Simulation summary

crystal & method & remark & density [g/cm^3] & elastic modulus [GPa] & mean cationic coordination number ⟨CN⟩ & mean bond length [Å] & formation energy per atom [eV per atom] \\
\hline
amorphous Zn60In35Sn5 oxide & r²SCAN+rVV10 & a learned potential made the glass & 6.154 & 97.0 & 4.72 & 2.060 & -1.63 \\
amorphous 58.1TiO$_2$–25.6SiO$_2$–8.7Nb$_2$O$_5$–7.6Ta$_2$O$_5$ (mol%) & r²SCAN+rVV10 & a learned potential made the glass & 4.031 & 79.6 & 5.01 & 1.861 & -3.09 \\
amorphous 86.4SiO$_2$–13.6La$_2$O$_3$ (mol%) & r²SCAN+rVV10 & a learned potential made the glass & 3.350 & 64.7 & 4.59 & 1.919 & -3.16 \\
amorphous 57.1HfO$_2$–20Y$_2$O$_3$–19.3Ta$_2$O$_5$–3.6La$_2$O$_3$ (mol%) & r²SCAN+rVV10 & a learned potential made the glass & 7.899 & 126 & 6.40 & 2.161 & -3.59 \\